First-principles data

Within PBEsol ΔSCF on HSE06 geometries, an O atom (bonded to 1 H at 0.99 Å and 2 Al at 1.79 to 1.83 Å; bonded to the added H; 3.7 Å into the amorphous Al2O3 from the interface) at interstitial H (charge +1; 4.5 Å into the amorphous Al2O3 from the interface) in a stack of amorphous Al2O3 on β-Ga2O3(-201) (remark: atoms' shifts narrowly missed their lab check; one small model of the interface; the glass has partly ordered; includes a wider rearrangement of the stack; includes this model's interface dipole) is found to have a core-level O 1s binding-energy shift (relative to the mean line inside the β-Ga2O3 without the defect) of 1.77 eV, an initial-state part of the O 1s shift (relative to the mean line inside the β-Ga2O3 without the defect) of 0.41 eV and a final-state (screening) part of the O 1s shift (relative to the mean line inside the β-Ga2O3 without the defect) of 1.36 eV.

pyridine adsorbed on the clean Au(111) surface (molecularly adsorbed at 0.86 per nm²) was studied in r2SCAN+rVV10 (remark: the real surface's reconstruction is left out), where its shortest bond from adsorbate N to surface Au equals 2.32 Å.

Within PBEsol on HSE06 geometries, Zr incorporated on the Hf sublattice adjacent to a Cu interstitial in m-hafnia (charge 0, spin 1/2, about C1 symmetry, nucleus: Hf with 7 O at 2.04 to 2.28 Å, 3.45 Å from the atom with the most spin) (remark: hardly checked against measurements for such a metal; this charge is never the stable one; the isotropic part lacks core polarization) is found to have an isotropic ¹⁷⁷Hf hyperfine coupling a of 44.5 MHz and an axial ¹⁷⁷Hf hyperfine coupling b (A∥ = a + 2b) of 1.31 MHz.

Within PBEsol ΔSCF on r2SCAN+rVV10 geometries, a surface Ge atom (bonded to H and 2 Ge, and to Ga of the adsorbate; 0.1 Å above the adsorbate-free surface's top heavy atom) beside reacted GaCl3 (inserted into a surface Ge-Si bond) on Si0.5Ge0.5(100)-(2×1), with one H on each dimer atom (coverage 0.82 per nm²) (remark: its lab check passed, but had no case like this; one random arrangement of the alloy; a 3p hole stands in for the 3d one; other products may be lower) is found to have a core-level Ge 3d5/2 binding energy (from the vacuum level of the adsorbate-free surface, calibrated to one measured line) of 33.82 eV and a core-level Ge 3d5/2 binding-energy shift (relative to the substrate's own line) of 0.13 eV.